Simulation summary

compound; method; remark; substitutional antimony energy relative to the most stable antimony state there [eV]; E(Sb_Cu + V_Cu pair) − E(most stable Sb state there) [eV]; interstitial or interstitialcy Sb defect energy, with the most stable Sb state there as zero [eV]
antimony grain-boundary diffusion along the CSL Σ5 (310)[001] symmetric tilt boundary in face-centred cubic copper; r²SCAN; this method missed its lab check; 0.00; 0.27; 0.29